Calculated properties

Calculations on the point defect V_{Ge}^0 (next to 3 Si and 1 Sn) in Sn2Si2CGe3 (Cmm2) (32-atom cell, chemical potentials of the pure elements) with DFT (LDA) yield a ΔE_f of 2.9 eV. With PET-OMAD-S (machine-learned potential), we obtain for the point defect H_{i}^0 in PdPtSb2 (P-3m1) (36-atom cell, chemical potentials of the pure elements) a ΔE_f of 0.9 eV. With DFT (PBEsol), we obtain for the point defect Si_{Pt}^0 in TiPtSi (Pnma) (24-atom cell, chemical potentials of the pure elements) a ΔE_f of 2.1 eV. Calculations on a neutral Ag-on-W antisite in W3Ag (Pm-3m) (32-atom cell, W-rich) with hybrid DFT (HSE06) (remark: doubtful: it includes the strain energy of another functional's geometry) yield a ΔE_f of -1.7 eV. With HSE06+D3(BJ), we obtain for the point defect Se_{i}^0 in Zr2SnPtSe8 (P3m1) (36-atom cell, chemical potentials of the pure elements) (remark: doubtful: it includes the strain energy of another functional's geometry) a ΔE_f of 1.1 eV. With hybrid DFT (HSE06), we obtain for the point defect V_{Te}^0 (site 2 of 7) in HgZn7SeTe7 (Pm) (32-atom cell, chemical potentials of the pure elements) (remark: doubtful: it includes the strain energy of another functional's geometry) a ΔE_f of 3.2 eV. Calculations on the point defect Ga_{Sc}^0 (next to 2 Au and 5 Ga) in Sc4AuGa3 (Pmm2) (32-atom cell, chemical potentials of the pure elements) with DFT (PBEsol) yield a ΔE_f of 1.3 eV. Calculations on the point defect V_{Mo}^0 (site 1 of 3) in TaMo2N3 (P-31m) (36-atom cell, chemical potentials of the pure elements) with r²SCAN+SOC yield a ΔE_f of 0.5 eV. Calculations on the point defect Te_{i}^0 in Sn2Ge6Se7Te (Pm) (32-atom cell, chemical potentials of the pure elements) with r²SCAN+rVV10 yield a ΔE_f of 2.0 eV. With r²SCAN+D3(BJ)-ATM, we obtain for a neutral Br vacancy in Rb2SeF4Br2 (I4/mmm) (36-atom cell, from the pure elements) a ΔE_f of 1.7 eV. Calculations on a neutral H interstitial in AgSbO3 (C2/m) (30-atom cell, from the pure elements) with SCAN+rVV10 (remark: doubtful: it includes the strain energy of another functional's geometry) yield a ΔE_f of 0.1 eV. Calculations on the point defect Nb_{Zr}^0 (site 2 of 2) in Zr2Ti2NbN5 (R3m) (40-atom cell, chemical potentials of the pure elements) with DFT (PBEsol) yield a ΔE_f of 1.3 eV. With rev-vdW-DF2, we obtain for the point defect Ga_{Li}^0 in LiRh4GaO8 (F-43m) (56-atom cell, chemical potentials of the pure elements) (remark: doubtful: it includes the strain energy of another functional's geometry) a ΔE_f of 2.6 eV. With DFT (PBEsol), we obtain for the point defect V_{Cd}^0 (site 1 of 2) in CdZnS2 (Pmm2) (24-atom cell, chemical potentials of the pure elements) (remark: doubtful) a ΔE_f of 3.7 eV. Calculations on a neutral In interstitial in La3RhPt2In3 (P31m) (27-atom cell, from the pure elements) with PET-OMat-S (machine-learned potential) (remark: doubtful: a label or description may not fit the structure that was computed) yield a ΔE_f of 2.3 eV. With hybrid DFT (HSE06), we obtain for the point defect V_{Al}^0 in Mg6ZnAl (P-6m2) (48-atom cell, chemical potentials of the pure elements) (remark: doubtful: it includes the strain energy of another functional's geometry) a ΔE_f of 0.6 eV. With DFT (r2SCAN), we obtain for the point defect Co_{Mo}^0 in MoCo5PtAl (Amm2) (32-atom cell, chemical potentials of the pure elements) (remark: doubtful: it includes the strain energy of another functional's geometry) a ΔE_f of -0.7 eV. With hybrid DFT (HSE06), we obtain for the point defect Rh_{In}^0 in Rh2PtIn (P4/mmm) (32-atom cell, chemical potentials of the pure elements) (remark: doubtful: it includes the strain energy of another functional's geometry) a ΔE_f of 1.6 eV. Calculations on the point defect B_{i}^0 in NiSb2 (Pa-3) (nickel-rich, 24 atoms/cell) with PET-OMat-S (machine-learned potential) yield a ΔE_f of 1.6 eV. With DFT (r2SCAN), we obtain for the point defect V_{N}^0 (site 2 of 3) in Ta3W2N5 (P-6m2) (40-atom cell, chemical potentials of the pure elements) a ΔE_f of 1.9 eV. Calculations on the point defect C_{i}^0 in ZnIr2Sn2 (P-3m1) (30-atom cell, chemical potentials of the pure elements) with hybrid DFT (HSE06) (remark: doubtful: it includes the strain energy of another functional's geometry) yield a ΔE_f of 2.8 eV. With SCAN+rVV10, we obtain for a neutral Fr vacancy in Fr2PtH4 (I4/mmm) (28-atom cell, from the pure elements) (remark: doubtful: it includes the strain energy of another functional's geometry) a ΔE_f of 4.0 eV. Calculations on the point defect C_{i}^0 in Sc8Te (P-62m) (tellurium-rich, 27 atoms/cell) with DFT (PBEsol) yield a ΔE_f of -1.3 eV. Calculations on the point defect Y_{Cu}^0 in YCuF6 (R-3) (32-atom cell, chemical potentials of the pure elements) with SevenNet-l3i5 (machine-learned potential) yield a ΔE_f of -10.4 eV. With DFT (r2SCAN), we obtain for the point defect V_{As}^0 in Ta3B2As (P63/mmc) (36-atom cell, chemical potentials of the pure elements) a ΔE_f of 2.9 eV. Calculations on the point defect V_{Sb}^0 in In7As5Sb2 (Immm) (28-atom cell, chemical potentials of the pure elements) with hybrid DFT (HSE06) (remark: doubtful: it includes the strain energy of another functional's geometry) yield a ΔE_f of -0.1 eV. With DFT (PBEsol), we obtain for the point defect V_{Pt}^0 (site 1 of 3) in Y2RhPt5 (Pbam) (32-atom cell, chemical potentials of the pure elements) a ΔE_f of 1.9 eV. With PET-OMAD-S (machine-learned potential), we obtain for the point defect Pd_{Mg}^0 in MgZrPd (P31m) (27-atom cell, chemical potentials of the pure elements) a ΔE_f of -0.8 eV. Calculations on the point defect Zr_{Ru}^0 in Zr2RuZn3 (R-3m) (24-atom cell, chemical potentials of the pure elements) with DFT (LDA) (remark: doubtful: it includes the strain energy of another functional's geometry) yield a ΔE_f of 0.4 eV. With DFT (PBEsol), we obtain for the point defect V_{Pt}^0 (site 2 of 4) in Ta2Pt9In (P4/mmm) (24-atom cell, chemical potentials of the pure elements) a ΔE_f of 2.0 eV. Calculations on the point defect Ag_{Sc}^0 (8-fold site) in Sc4PdAg3 (P4/mmm) (32-atom cell, chemical potentials of the pure elements) with hybrid DFT (HSE06) (remark: doubtful: it includes the strain energy of another functional's geometry) yield a ΔE_f of 0.8 eV. Calculations on the point defect V_{P}^0 (site 1 of 5) in B6P5As (Cm) (24-atom cell, chemical potentials of the pure elements) with hybrid DFT (HSE06) (remark: doubtful: it includes the strain energy of another functional's geometry) yield a ΔE_f of 4.9 eV.